Calculated properties

We ran r2SCAN+rVV10 on the (0001) surface of CaHg2 (space group P6/mmm) and found that its E_surf is 0.83 J m⁻².

When the Sc4Au3Al (11-20) surface (space group #166) is calculated with r2SCAN+rVV10, the E_surf is 1.45 J m⁻².

We ran r2SCAN+rVV10 on the Y2Ge2O7 (001) surface (space group #11) and found that its E_surf is 1.15 J m⁻².

We ran r2SCAN+rVV10 on the Na2Ba2Mg15 (10-11) surface (space group #166) (another cut) and found that its E_surf is 0.73 J m⁻².

When the Rb3NaRu2O8 (11-20) surface (space group #164) is calculated with r2SCAN, the E_surf is 0.29 J m⁻².

When the Lu3Co2Si3 (011) surface (space group #63) is calculated with r2SCAN, the E_surf is 1.80 J m⁻².

We ran r2SCAN on the CaPd4Si2 (201) surface (space group #136) and found that its E_surf is 1.35 J m⁻².

We ran r2SCAN on the (10-12) surface of LaAl2Si2 (space group P-3m1) and found that its E_surf is 0.89 J m⁻².

When the CrZr24W7N48 (021) surface (space group #8) (no spin) is calculated with r2SCAN, the E_surf is 1.01 J m⁻².

When the HfTiN (10-14) surface (space group #164) is calculated with r2SCAN, the E_surf is 2.15 J m⁻².

We ran r2SCAN on the LaNi2Si (061) surface (space group #63) (no spin) and found that its E_surf is 1.31 J m⁻².

We ran r2SCAN+rVV10 on the Sr3GeO (121) surface (space group #62) and found that its E_surf is 0.80 J m⁻².

When the Ga4As3P (100) surface (space group #215) is calculated with r2SCAN, the E_surf is 1.09 J m⁻².

We ran r2SCAN on the Cu2ZnSnTe2Se2 (011) surface (space group #1) and found that its E_surf is 0.37 J m⁻².

We ran r2SCAN on the gamma-SrRh2As2 (001) surface and found that its E_surf is 0.67 J m⁻².

When the MgRhSi (001) surface (space group #62) is calculated with r2SCAN, the E_surf is 1.39 J m⁻².